Calculated properties

Formula	Symmetry	System	Theory	Remark	Result
amorphous In-Zn oxide (In:Zn = 1:3)	-	Zn atom (bonded to 4 O; 3.05 Å from the defect) at interstitial H (charge +1; as a hydroxyl; nearest metals Zn at 2.4 Å, Zn at 2.5 Å, Zn at 2.7 Å, In at 2.8 Å and Zn at 3.0 Å)	DFT (r2SCAN)	such values missed their lab check; a learned potential made the glass	C_Q(⁶⁷Zn) -15.7 MHz; electric field gradient asymmetry parameter 0.53
reaction MoH2(cyclo[CCHCHCHCH])(Cp)* → MoH2(Cp)* + cyclo[CCHCHCHCH]* on Mo/Si-terminated tetragonal MoSi2(110)	-	-	harmonic transition-state theory on optB88-vdW//rev-vdW-DF2	the same calculation in rev-vdW-DF2 missed its lab check on barriers; an adsorbate's ring lies on the surface, and has nearly left its metal	decadic logarithm of the forward rate coefficient in s⁻¹ at 200 °C -3.0; decadic logarithm of the forward rate coefficient in s⁻¹ at 300 °C -0.1; decadic logarithm of the forward rate coefficient in s⁻¹ at 400 °C 2.0
amorphous In-Zn oxide (In:Zn = 1:2)	-	O atom (bonded to 2 In and 1 Zn; 2.79 Å from the defect) at an O vacancy (charge 0; the missing O was bonded to 2 In and 1 Zn; nearest metals In at 1.6 Å, Zn at 1.6 Å, In at 2.1 Å, Zn at 2.9 Å and Zn at 3.2 Å)	DFT (r2SCAN)	such values missed their lab check; a learned potential made the glass	¹⁷O quadrupolar coupling constant C_Q 4.31 MHz; electric field gradient asymmetry parameter 0.66
B at the Σ3(112)[1-10] symmetric tilt GB in fcc Cu	-	1.6 solute atoms per nm²	DFT (r2SCAN)	this method missed its lab check	energy change on moving the solute from its most stable bulk Cu site to the most stable segregation site (negative if bound) -1.09 eV
the gas-phase silylation SiH2I2 + SiHCl3 → SiH2ISiCl3 + HI	-	-	r2SCAN-D4//ωB97X-D3(BJ)	not checked against measurements	ΔH_rxn at 298 K 71.9 kJ mol⁻¹
amorphous HfO2 with 6.7 F per nm²	-	surface Hf atom (bonded to 5 F and O, and to O of the adsorbate; 1.8 Å below the adsorbate-free surface's top heavy atom) beside intact adsorbed H2O2, coverage 0.84 per nm²	HSE06 ΔSCF on r2SCAN+rVV10 geometries	its lab check passed, but had no case like this; one small patch, and a learned potential made the glass; the surface is metastable, as it has a lower form; its calibration, in a metal, may not carry over; a bond of the surface opens; less sure for a transition metal in a compound	Hf 4f7/2 BE (vs. E_vac of the adsorbate-free surface, one-point calibration to experiment) 23.41 eV
a-InZnO (In:Zn = 1:5)	-	In atom (bonded to 5 O; 3.08 Å from the defect) at an O vacancy holding two H (charge 0; as two H on metals; the missing O was bonded to 4 Zn; nearest metals Zn at 1.7 Å, Zn at 2.0 Å, Zn at 2.1 Å, Zn at 2.6 Å and In at 3.1 Å)	LAK on r2SCAN geometries	such values missed their lab check, which had only other elements; a learned potential made the glass	C_Q(¹¹⁵In) -187 MHz
diamond (C)	-	substitutional Sb atom, charge 0, spin 1/2, about C3v symmetry, nucleus: C with 4 C at 1.53 to 1.55 Å, 4.39 Å from the atom with the most spin, mean of 3 alike	r2SCAN on HSE06 geometries	the cell is far too small for this state	Voronoi spin population of the atom 0.009 electrons
alpha-Al2O3	-	Al-site Hg, net spin 1 μB at charge -2 and 0 μB at charge -3	DD-r2SCAN	such values missed their lab check	spectral width of the emission at T = 0 K (h⁺ capture, initial q = -3) 0.69 eV
adsorbed iron cluster of 5 atoms on clean GaN(10-10)	-	lowest form found, unreacted with the surface	DFT (PBEsol)	the same calculation in r2SCAN+rVV10 missed its lab check; the intact adatom is only metastable	Eb = [n E_adatom/slab − E_cluster/slab − (n − 1) E_slab]/n 1.29 eV
HfZrO4	Pc	Hf-site La, net spin 2 μB at charge +1 and 1 μB at charge 0	DD-r2SCAN	the same atoms are lower as another defect; such values missed their lab check	vertical PL energy, conduction band electron captured by the defect at q = +1 3.92 eV
β-Ga2O3	C2/m	Ga-site Tc, charge +2, spin 1, on the Ga site with 6 O at a mean 2.00 Å, about C1 symmetry, nucleus: O with 2 Ga at 1.87 to 2.02 Å and 1 Tc at 1.95 Å, 1.95 Å from the atom with the most spin	hybrid DFT (HSE06)	-	net p-electron spin within the atom's projector augmented-wave sphere 0.091 electrons
amorphous In-Ga-Zn-O (In:Ga:Zn = 1:4:1)	-	In atom (bonded to 5 O; to 6 O without the defect; 2.60 Å from the defect) at interstitial H (charge -1; as a hydroxyl; nearest metals Zn at 2.4 Å, Ga at 2.5 Å, In at 2.6 Å, Zn at 2.7 Å and Zn at 2.7 Å)	HSE06 on r2SCAN geometries	such values missed their lab check, which had only other elements; a learned potential made the glass; it may ionize in a larger cell; metals trap two of the electrons, and in HSE06 such forms are almost never as stable as charge +1	C_Q(¹¹⁵In) 211 MHz
amorphous In-Ga-Zn-O (In:Ga:Zn = 2:1:3)	-	In atom (bonded to 5 O; to 6 O without the defect; 2.36 Å from the defect) at interstitial H (charge -1; as a hydroxyl; nearest metals Zn at 2.2 Å, In at 2.4 Å, In at 2.6 Å, Zn at 2.7 Å and Zn at 2.8 Å)	DFT (r2SCAN)	not checked against measurements; a learned potential made the glass; it may ionize in a larger cell; metals trap two of the electrons, and in HSE06 such forms are almost never as stable as charge +1; without the cell's charged background, about 0.2 eV higher per unit of positive charge; with the core hole its sign may differ	initial-state ΔBE(In 1s) vs. the In mean in the defect-free film -0.05 eV; initial-state In 1s core-level shift (CLS) from the same atom's binding energy in the pristine structure -0.13 eV
amorphous Ga-Zn oxide (Ga:Zn = 1:2)	-	O atom (bonded to 1 Ga and 3 Zn at 1.87 to 2.15 Å) (the lower in coupling of 2 such), defect-free, quenched sample 5	HSE06 on r2SCAN geometries	such values missed their lab check; a learned potential made the glass	¹⁷O quadrupolar coupling constant C_Q -3.63 MHz
SiO2/Si(110)	-	O atom (bonded to 2 Si at 1.64 Å with an angle of 124°; 2.7 Å from the defect's centre; 3.6 Å into the amorphous SiO2 from the interface) at a Si dangling bond (backed by three O) with added OH (charge 0; 4.5 Å into the amorphous SiO2 from the interface) in a stack	r2SCAN ΔSCF on HSE06 geometries	atoms' shifts narrowly missed their lab check; one small model of the interface	XPS binding-energy shift of O 1s from the same atom's defect-free value 0.36 eV
amorphous In-Ga-Zn-O (In:Ga:Zn = 1:1:4)	-	O atom (bonded to 1 In and 3 Zn; 2.47 Å from the defect) at interstitial H (charge +1; as a hydroxyl; nearest metals Zn at 2.4 Å, Zn at 2.4 Å, Zn at 2.5 Å, Zn at 2.7 Å and In at 2.7 Å)	HSE06 on r2SCAN geometries	such values missed their lab check; a learned potential made the glass	¹⁷O quadrupolar coupling constant C_Q 4.12 MHz
InGaZnO4 (amorphous)	-	reaction Zn-O + CH3OH → Zn-OCH3 + H-O of one molecule with one Zn-O bond, at one 1.95 Å bond picked as typical, with the attacked Zn bonded to 4 O, and the leaving O to 2 Zn and 2 In at angles of 93°, 93° and 127° to the bond	r2SCAN+rVV10	this method missed its lab check on reaction energies; a learned potential made the glass; other bonds change too; the search is unsure in glasses with a metal; the molecule falls apart with no barrier; the attacked bond doesn't fully break; includes a lasting rearrangement of the glass	reaction free energy (25 °C, 1 bar of each gas) 3.09 eV; reaction free energy (400 °C, 1 bar of each gas) 3.85 eV; reaction free energy (900 °C, 1 bar of each gas) 4.83 eV
Si(100)-(2×1), with one OH and one H on each dimer, and every OH on the same side of the row	-	Sn atom (bonded to 4 Cl, and to O of the surface) of intact adsorbed SnCl4, coverage 0.85 per nm²	r2SCAN on r2SCAN+rVV10 geometries	the surface is metastable, as it has a lower form; at best metastable, as a reacted form is lower	ground-state QTAIM charge of Sn 2.11 e
tetragonal PbTiO3	P4mm	Nb on Pb's site	hybrid DFT (HSE06)	less sure for a partly filled d or f shell; the host's gap is unsure	ε(2+/3+) − Ev 1.72 eV; Ec − ε(2+/3+) 1.39 eV; ε(+/2+) − Ev 2.58 eV; Ec − ε(+/2+) 0.53 eV
Ge-F bond of Ge(OH)3-F cleaved by HF with H3O⁺ in water	-	3 further explicit waters, etchant at 1 mol/L, its parts already together, an alternative to the lowest path found, associative path	PBE0-D3(BJ)/SMD//B3LYP-D4	this method missed its lab check	effective activation Gibbs energy at 25 °C (maximum rise above the lowest preceding minimum, reactants included) 43.4 kJ mol⁻¹
clean (0001) surface of β-Si3N4	-	C atom (bonded to 3 H and C; C-C 1.54 Å; one of 3 alike) of intact adsorbed W(NtBu)2(NMe2)2, coverage 0.67 per nm²	PBEsol ΔSCF on r2SCAN+rVV10 geometries	not checked against measurements; the surface is metastable, as it has a lower form; partly dissociated, with a bond stretched by over 18%	core-level C 1s binding-energy shift (relative to C bonded to 3 H and C in gaseous W(NtBu)2(NMe2)2) 1.10 eV
zinc-blende SiC	-	Si-site Co, 3C polytype, charge -1, spin 2, about D2d symmetry, nucleus: Co with 4 C at 1.99 Å, part of the defect and with the most spin	r2SCAN on HSE06 geometries	-	Voronoi spin population of the atom 2.628 electrons
single Ru adatom on monolayer h-BN under 1.5% of biaxial tension	-	-	transition-state theory on PBEsol with r2SCAN+rVV10's prefactor	the same calculation in r2SCAN+rVV10 missed its lab check on barriers	rate constant k_hop(25 °C) per path, easiest direction 1600 s⁻¹; rate constant k_hop(100 °C) per path, easiest direction 120000 s⁻¹; rate constant k_hop(250 °C) per path, easiest direction 1.6e+07 s⁻¹; rate constant k_hop(400 °C) per path, easiest direction 2.4e+08 s⁻¹
Ni(111) (clean surface)	-	ordered monolayer of the thiol C10H5F17S (R-SH → RS* + ½ H2, R = 1H,1H,2H,2H-perfluorodecyl), 3.21 molecules per nm², 1 per cell	optB88-vdW on rev-vdW-DF2 geometries	this kind of calculation missed its lab check; such changes were mostly too negative; noisy by about 0.05 eV	work function shift ΔΦ on coating -0.01 eV
γ-InSe (R3m) doped with Cl on 2% of the Se sites (3.4×10²⁰ cm⁻³)	-	bulk layered crystal, periodic array of neutral dopants, site beside 3 In (in its layer's upper half, along z), at the undoped r2SCAN+rVV10 lattice, no spin-orbit coupling	r2SCAN on r2SCAN+rVV10 geometries	not checked against measurements	free electrons per dopant 1
F-43m InSb containing 4.5×10²⁰ cm⁻³ of Te_Sb defects (3.12% of Sb sites)	-	periodic array of neutral dopants, at the undoped r2SCAN+rVV10 lattice, no spin-orbit coupling	HSE06 on r2SCAN geometries	not checked against measurements	electron Fermi energy (EF − Ec) from the unperturbed host band structure at the same carrier concentration 0.979 eV; rigid-band density of states at the Fermi level of the undoped host at the same electron concentration 2.5e+21 per eV per cm³
otherwise H-covered Ge(001)-2×1	-	reaction Br* + H* → HBr(g) (recombinative desorption) at facing atoms of two dimer rows (Ge-Br and Ge-H), 2.56 nm² cell	RPBE//r2SCAN+rVV10	r2SCAN+rVV10 missed its lab check on barriers; a spin crossing wasn't calculated	forward activation energy 2.11 eV
gaseous MoF4(OH)	-	name: tetrafluoro(hydroxo)molybdenum	binary-encounter-Bethe (BEB) theory on G0W0 levels//ωB97X-D3(BJ)	not checked against measurements	total electron ionization cross section at 12 eV 0.0619 Å²; total electron ionization cross section at 15 eV 0.245 Å²; total electron ionization cross section at 20 eV 1.85 Å²; total electron ionization cross section at 30 eV 5.13 Å²; total electron ionization cross section at 50 eV 8.58 Å²; total electron ionization cross section at 70 eV 10.1 Å²
aqueous cleavage of the In-O bond of In(OH)2(H2O)-OZn(OH)(H2O)2 (a cluster model of an oxide of In, Ga, Zn or Sn, such as IGZO or ITO) by acid hydrolysis with H3O⁺	-	3 further explicit waters, etchant at 1 mol/L, hydrolysis	ωB97M-V/SMD//B3LYP-D4	this method missed its lab check; the change with temperature is unreliable; the metal has fewer neighbors than in many solids, so may react far more easily than its film; the metal may hold too few waters; ωB97M-V's barriers on metals are below measured ones; forms with a further bridge, which can be much lower, were left out	effective activation Gibbs energy at 80 °C (maximum rise above the lowest preceding minimum, reactants included) 40.5 kJ mol⁻¹; log10 of the reaction rate per bond in 1/s from the Eyring equation at 80 °C with 1 M etchant 6.9; effective activation Gibbs energy at 160 °C (maximum rise above the lowest preceding minimum, reactants included) 43.1 kJ mol⁻¹; log10 of the reaction rate per bond in 1/s from the Eyring equation at 160 °C with 1 M etchant 7.8
manganese-doped P6₃mc ZnO with 1.39% substitution on the zinc sublattice (5.9×10²⁰ dopant atoms/cm³)	-	periodic array of neutral dopants, at the undoped r2SCAN lattice, no spin-orbit coupling	TASK on r2SCAN geometries	not checked against measurements	calculated mean height above the valence band edge of the majority-spin impurity band in the forbidden gap 0.62 eV; calculated bottom of the majority-spin impurity band in the band gap, measured from the valence band maximum 0.60 eV; calculated majority-spin in-gap impurity band maximum above the valence band edge 0.65 eV; in-gap impurity band filling (majority spin) 100 %; in-gap IB weight on Mn (majority spin, ↑) 60 %; degree of localisation of the majority-spin in-gap impurity band on the atoms neighbouring Mn 26 %
reaction Al(acac)Cl* → Al(acac)* + Cl* on Al/Cu-terminated θ-CuAl2(101)	-	acac: acetylacetonate	RPBE//rev-vdW-DF2	the top lies below the separated reactants or products	forward activation barrier from the adsorbed reactant -0.17 eV